Simulation summary

surface reaction cyclo[CCHCHCHCH](a) → CHCHCHCHC(a) on the Ru(10$\bar{1}$5) facet by optB88-vdW//rev-vdW-DF2 (remark: not checked against measurements) → reaction energy relative to isolated adsorbed species, without coadsorbate interactions -0.05 eV
H$_{2}$_ads → 2 H_ads on Mo(110) (C$_{6}$H$_{6}$ precoverage = 2.3 nm⁻²), 1.75 nm² cell by RPBE//rev-vdW-DF2 (remark: not checked against measurements) → reaction energy relative to isolated adsorbed species, without coadsorbate interactions -0.88 eV
SiOCH model surface of methylated a-SiO$_{2}$ (2.8 Si-CH$_{3}$/nm², 1.4 OH/nm²), reaction O-H* + AlCl3 → O-AlCl2* + HCl at a full inhibitor layer of (dimethylamino)trimethylsilane (bound by SiMe3(NMe2) + H* → SiC3H9* + C2H7N; 0.7 per nm²), 1.45 nm² cell by ωB97M-V//r²SCAN+rVV10 (remark: not checked against measurements; one patch of a glass that a learned potential made; the slab may have a lower form) → overall energy change of reaction from isolated reactants to isolated products 0.52 eV
the reaction Si(CH3)(N(C(CH3)(NCH3))(CH3))* → Me-amd* + SiCH3* on Cu(111), Me-amd: N,N'-dimethylacetamidinate by RPBE//rev-vdW-DF2 (remark: not checked against measurements) → reaction energy relative to isolated adsorbed species, without coadsorbate interactions 0.15 eV
the reaction CH2CHCH2* + O* → CH2CCH2* + OH* on Ir(211) by r²SCAN+rVV10//rev-vdW-DF2 (remark: not checked against measurements) → reaction energy relative to isolated adsorbed species, without coadsorbate interactions 0.42 eV
the reaction cyclo[CH(CH3)CH2CH2CH2CH2]* → cyclo[C(CH3)CH2CH2CH2CH2]* + H* on Rh(111) by RPBE//rev-vdW-DF2 (remark: not checked against measurements) → reaction energy relative to isolated adsorbed species, without coadsorbate interactions 0.64 eV
amorphous Al2O3 with 7.2 OH per nm², reaction O-H* + Mo(PhEt)2 → O-Mo(PhEt)(PhEt·H)* (Mo(PhEt)2 = bis(ethylbenzene)molybdenum) at a full inhibitor layer of ethanol (bound by EtOH + OH* → C2H5O* + H2O; 5.4 per nm²), less one molecule per cell,, 1.11 nm² cell by optB88-vdW//r²SCAN+rVV10 (remark: not checked against measurements; a spectator ligand has slipped on or left its metal; one patch of a glass that a learned potential made; the slab has a lower form) → final-state energy with products adsorbed, relative to reactants at infinite separation 0.97 eV
fluorinated m-HfO$_{2}$($\bar{1}$11) with 18.3 F/nm², ligand transfer F* + TiCl4 → Cl* + TiFCl3, which hands Cl to a top Hf atom (originally bonded to 5 F and 3 O; already with 1 Cl in place of as many F), 1.31 nm² cell by rev-vdW-DF2//r²SCAN+rVV10 (remark: not checked against measurements; the ligand ends on another atom; the starting surface has a lower form; the surface is metastable, as it has a lower form) → ΔE$_{r}$ from isolated reactants to desorbed products 0.11 eV, product desorption energy 0.01 eV
Si(001)-(2×1):H surface, apart from the reacting sites, reaction GeH2(g) → GeH2* (addition to dangling bonds; the Ge atom bridges the two sites) at the two atoms of one dimer (bare Si and bare Si), 2.36 nm² cell by HSE06-D3(BJ)//r²SCAN+rVV10 (remark: not checked against measurements) → reaction energy relative to the separated reactants -3.18 eV
bare W(110), reaction PhPO3H2 → C6H6O3P* + H* (by C-H scission; PhPO3H2 = phenylphosphonic acid), 1.13 nm² cell by r²SCAN+rVV10 (remark: not checked against measurements) → final-state energy with products adsorbed, relative to reactants at infinite separation -4.58 eV
the reaction Al(Me-amd)I* → Al(Me-amd)* + I* on Al/Rh-terminated RhAl(110), Me-amd: N,N'-dimethylacetamidinate by rev-vdW-DF2 (remark: this method puts whole depositions too far uphill; a pose with a barely broken bond is lower) → reaction energy relative to isolated adsorbed species, without coadsorbate interactions -0.38 eV
surface reaction SiBr$_{3}$CH$_{3}$(ad) → SiBr$_{3}$(ad) + CH$_{3}$(ad) on Si-terminated TiSi$_{2}$(021) (C49 phase, axis order a < c < b) by rev-vdW-DF2 (remark: not checked against measurements) → reaction energy relative to isolated adsorbed species, without coadsorbate interactions -0.79 eV